compound & system & functional & remark & log10 θ$_{eq}$ of the intact molecule at 250 °C, neglecting reactions \\
\hline
amorphous SiO$_{2}$ with 4.1 OH per 100 Å² of surface & bis(cyclopentadienyl)dihydridomolybdenum adsorbed on a full inhibitor layer of (dimethylamino)trimethylsilane (bound by SiMe3(NMe2) + H* → SiC3H9* + C2H7N; 2.8 per nm²), less one molecule per cell,, 1.45 nm² cell, gas at 10 Pa & transition-state theory on ωB97M-V//r²SCAN+rVV10 & not checked against measurements; one patch of a glass that a learned potential made; the slab has a lower form; with estimated vibrations & -6.3 \\
amorphous TiO$_{2}$ with 4.1 OH per 100 Å² of surface & dicarbonyl(cyclopentadienyl)(ethyl)ruthenium adsorbed, 1.46 nm² cell, gas at 10 Pa & transition-state theory on HSE06-D3(BJ)//r²SCAN+rVV10 & not checked against measurements; one patch of a glass that a learned potential made & -3.6 \\